Simulation summary

orthorhombic K3AuSn4 (Pmmn, No. 59), neutral Vac_{Sn} defect (site 2 of 2), calculated in a cell of 32 atoms by r²SCAN (remark: doubtful: the moment doesn't fit the electron count, so bands are partly filled on this k-mesh) -> net spin magnetization integrated over the cell 0.667 μB, maximum site-projected spin moment 0.072 μB
cubic Zn4P6N12O (I-43m, No. 217), In_{Zn} defect, 1 out of 8 by r²SCAN+D3(BJ)-ATM -> net spin magnetization integrated over the cell 1 μB, maximum site-projected spin moment 0.195 μB
rhombohedral MgNi4O8 (R-3m, No. 166), P_{O} defect (3-fold site), 1 out of 16 by r²SCAN (remark: not the ground state; doubtful: the moment doesn't fit the electron count, so bands are partly filled on this k-mesh) -> net spin magnetization integrated over the cell 4.366 μB, maximum site-projected spin moment 1.674 μB
CrAsSe (P213), neutral Cr vacancy, 24-atom cell by TASK -> net spin magnetization integrated over the cell 17.99 μB, maximum site-projected spin moment 3.440 μB
ilmenite-type ZnSiO3 (R-3, No. 148), B_{Si} defect, 1 out of 8 by r²SCAN -> net spin magnetization integrated over the cell 1 μB, maximum site-projected spin moment 0.202 μB
cubic Hf3N4 (I-43d, No. 220), Ni_{Hf} defect, 1 out of 12 by r²SCAN (remark: doubtful: the moment doesn't fit the electron count, so bands are partly filled on this k-mesh) -> net spin magnetization integrated over the cell 1.117 μB, maximum site-projected spin moment 1.006 μB
antifluorite Na2Se (Fm-3m, No. 225), As_{Se} defect, 1 out of 8 by LDA -> net spin magnetization integrated over the cell 1 μB, maximum site-projected spin moment 0.259 μB
tetragonal MgAl2Se4 (I-4, No. 82), neutral Vac_{Mg} defect, calculated in a cell of 35 atoms by LDA -> net spin magnetization integrated over the cell 2 μB, maximum site-projected spin moment 0.377 μB
Rb2CaZnF6 (Fm-3m), neutral F vacancy, 40-atom cell by LDA (remark: doubtful: the run may have ended in a false, metastable or unconverged electronic or spin state) -> net spin magnetization integrated over the cell 0.000 μB, maximum site-projected spin moment 0.000 μB
LiHAlPO5 (P-1), Si substituting for Al (site 1 of 2), 1 in 4 by r²SCAN+rVV10 -> net spin magnetization integrated over the cell 1 μB, maximum site-projected spin moment 0.335 μB
trigonal In2Al4N5As (P3m1, No. 156), Pb_{In} defect (site 2 of 2), 1 out of 8 by GGA-PBEsol (remark: doubtful) -> net spin magnetization integrated over the cell 0.125 μB, maximum site-projected spin moment 0.041 μB
monoclinic Co3In2O8 (C2/m, No. 12), neutral In_{i} defect, calculated in a cell of 26 atoms by HSE12s (remark: doubtful: a label or description may not fit the structure that was computed) -> net spin magnetization integrated over the cell 3 μB, maximum site-projected spin moment 1.870 μB
wolframite-type NiMoO4 (P2/c), Co substituting for Ni, 1 in 4 by r²SCAN (remark: not the ground state) -> net spin magnetization integrated over the cell 9 μB, maximum site-projected spin moment 2.583 μB
monoclinic KNbO3 (Pm, No. 6), Al_{Nb} defect, 1 out of 8 by GGA-PBEsol (remark: doubtful: the moment doesn't fit the electron count, so bands are partly filled on this k-mesh) -> net spin magnetization integrated over the cell 1.842 μB, maximum site-projected spin moment 0.399 μB
monoclinic KHBrI (Pm, No. 6), neutral K_{i} defect, calculated in a cell of 48 atoms by LDA (remark: doubtful) -> net spin magnetization integrated over the cell 0.000 μB, maximum site-projected spin moment 0.000 μB
rhombohedral Li2TaBiO6 (R3, No. 146), Ti_{Ta} defect, 1 out of 4 by HSE -> net spin magnetization integrated over the cell 1 μB
tetragonal Ag2GaBO4 (I-4, No. 82), Cd_{Ga} defect, 1 out of 5 by GGA-PBEsol -> net spin magnetization integrated over the cell 0.991 μB, maximum site-projected spin moment 0.101 μB
Zr2TiS6 (P-3m1), neutral S vacancy (site 1 of 3), 36-atom cell by PBEsol+SOC (remark: doubtful: the moment doesn't fit the electron count, so bands are partly filled on this k-mesh) -> net spin magnetization integrated over the cell 1.81 μB, maximum site-projected spin moment 0.493 μB, maximum absolute site-resolved orbital moment m_orb 0.009 μB
orthorhombic Cd2Zn3O5 (Imm2, No. 44), Ag_{Cd} defect, 1 out of 6 by r²SCAN+D4 -> net spin magnetization integrated over the cell 1 μB, maximum site-projected spin moment 0.315 μB
hexagonal BaSrO2 (P-6m2, No. 187), P_{O} defect, 1 out of 18 by GGA-PBEsol -> net spin magnetization integrated over the cell 1 μB, maximum site-projected spin moment 0.404 μB
Li3SbS4 (I-42m), W substituting for Sb, 1 in 8 by GGA-PBEsol (remark: doubtful: the moment doesn't fit the electron count, so bands are partly filled on this k-mesh) -> net spin magnetization integrated over the cell 0.746 μB, maximum site-projected spin moment 0.277 μB
orthorhombic Ga2BiSbO8 (Cmmm, No. 65), neutral Vac_{Bi} defect, calculated in a cell of 48 atoms by r²SCAN -> net spin magnetization integrated over the cell 5 μB, maximum site-projected spin moment 0.834 μB
trigonal HfTaSnSe6 (P3m1, No. 156), vanadium on the Ta site, 1 out of 4 by rev-vdW-DF2 -> net spin magnetization integrated over the cell 2.657 μB, maximum site-projected spin moment 1.902 μB
tetragonal Mg2SnSiP4 (I-4, No. 82), Bi_{Sn} defect, 1 out of 8 by PBEsol+D3(BJ) (remark: doubtful: the moment doesn't fit the electron count, so bands are partly filled on this k-mesh) -> net spin magnetization integrated over the cell 0.745 μB, maximum site-projected spin moment 0.124 μB